formula & symmetry & case & functional & remark & result \\
\hline
Mg₃CuAl₃Ge₂ & P31m & neutral magnesium self-interstitial (Mgᵢ), 27-site supercell & PBEsol+D3(BJ) & - & density of states within about 0.4 eV of the Fermi level 0.274 states/eV per atom \\
PdNb2Te6 & - & sheet & rev-vdW-DF2 & - & work function 4.74 eV \\
Y₆BiSe₅ & C2/m & - & HISS & - & calculated band gap 0.00 eV \\
KMnSbI₆ & P312 & (11-20) surface, 7.6 Å thick film & HSE06 & - & ionization potential 6.89 eV \\
Ag6CdHg2Sn3S6Se6 & P1 & - & HSE06 & - & mean distance from Cd to its 4 nearest neighbours 2.620 Å \\
Sr2Bi2Cu2S4TeSe & Amm2 & - & r2SCAN & - & density 5.755 g/cm³; mean distance to the nearest neighbour 2.589 Å; lattice constant a 11.01 Å; lattice constant b 4.078 Å; lattice constant c 13.56 Å; mean distance from Se to its 2 nearest neighbours 2.572 Å \\
CsK₃Au₂Sb₂ & Pm & neutral potassium self-interstitial (Kᵢ), 32-site supercell & r2SCAN & - & largest shift of a host atom 1.217 Å \\
CaB₂C₂ & I4/mcm & - & HSE12 & - & calculated band gap 1.21 eV \\
TiNi₂Si₂ & P4/nmm & (100) surface, 5.4 Å thick film & PBEsol & - & work function 4.40 eV \\
WMo₂SSe₅ & Cm & sheet, thickness 1 layer & rev-vdW-DF2 & doubtful & electron affinity 4.10 eV \\
MnO & R-3m & Bi substituting for Mn, under -3.6% of biaxial strain in the (0001) plane, 1 in 14 & PBEsol & doubtful: the moment doesn't fit the electron count, so bands are partly filled on this k-mesh & net spin moment of the cell 4.47 μB; largest spin moment on one atom 4.196 μB \\
InAuCuBi & P3m1 & - & LDA & doubtful: it includes the strain energy of another functional's geometry & formation energy -0.06 eV/atom \\
ordered PbS₀.₂Se₀.₈ & Immm & - & HSE12 & - & calculated band gap 0.94 eV \\
Li₂RaGeTeSe₃ & Cm & - & MS0 & doubtful: it includes the strain energy of another functional's geometry & formation energy -1.15 eV/atom \\
Ca₅Cu₂Cd & Fmmm & calcium-site lanthanum (La_{Ca}) (9-fold site), substituted fraction x = 1/20 & r2SCAN & - & density of states within about 0.4 eV of the Fermi level 0.717 states/eV per atom \\
Ta₂NbMo₅ & I4/mmm & niobium-site titanium (Ti_{Nb}), substituted fraction x = 1/4 & r2SCAN & - & substitution energy 0.08 eV \\
Cd₂OS & I-42d & - & MACE-MPA-0 (machine-learned potential) & - & bulk modulus 71 GPa \\
Y₃SnTe₂ & C2/c & tellurium-site iodine (I_{Te}) (site 2 of 2), substituted fraction x = 1/12 & LDA & - & density of states within about 0.4 eV of the Fermi level 0.383 states/eV per atom \\
AuAg & Pmma & (001) surface, 5.0 Å thick film & PBEsol & - & surface energy 0.94 J/m2 \\
Sr₂CuO₂ClBr & I4mm & (100) surface, 9.8 Å thick film & r2SCAN & - & density of states within about 0.2 eV of the Fermi level 0.250 states/eV per atom \\
LaIr4Se8 & R-3m & Cl substituting for Se (site 1 of 2), 1 in 16 & r2SCAN & - & density of states within about 0.4 eV of the Fermi level 0.268 states/eV per atom \\
Ni₂GaGeO₆ & R3 & gallium-site iron (Fe_{Ga}), substituted fraction x = 1/4 & r2SCAN & - & density of states within about 0.4 eV of the Fermi level 0.218 states/eV per atom; spin polarisation near the Fermi level 99.53 %; net spin moment of the cell 17 μB; largest spin moment on one atom 3.988 μB \\
MnGaSi & I4/mmm & (101) surface, 8.7 Å thick film & HSE06 & - & density of states within about 0.2 eV of the Fermi level 0.190 states/eV per atom; spin polarisation near the Fermi level -46.09 %; largest spin moment on one atom 4.064 μB \\
B₄CO₄ & I-4 & (110) surface, 8.1 Å thick film & r2SCAN & - & calculated smallest direct gap 5.380 eV \\
NaAuI₄O₁₂ & P1 & iodine-site molybdenum (Mo_{I}) (site 2 of 4), substituted fraction x = 1/8 & PBEsol & - & net spin moment of the cell 1 μB; largest spin moment on one atom 0.399 μB \\
Cu₂O₃ & Fdd2 & (010) surface, 8.9 Å thick film & PBEsol & - & calculated band gap 0.00 eV \\
HfZrTiPdNi₃As₄ & P1 & arsenic-site phosphorus (P_{As}) (5-fold site), substituted fraction x = 1/12 & SOGGA & doubtful: it includes the strain energy of another functional's geometry & substitution energy -0.52 eV \\
FeC₆Sn₂N₆ & P-3 & sheet, thickness 1 layer & rVV10 & - & electron affinity 1.83 eV \\
LiCdInSe₃ & Cm & (010) surface, 10.5 Å thick film & PBEsol & - & electron affinity 4.22 eV \\
Pd₅In & R32 & - & r²SCAN+SOC & - & density of states within about 0.4 eV of the Fermi level 0.889 states/eV per atom \\
BaPd₂Bi₃ & R-3m & neutral missing palladium atom (v_{Pd}) (next to 6 Bi), 24-atom cell, chemical potentials of the pure elements & LDA & doubtful: it includes the strain energy of another functional's geometry & formation energy 1.34 eV \\
Al₄Ga₂AsP₅ & P1 & - & GFN1-xTB (tight binding) & - & volume 21.8 Å³/atom \\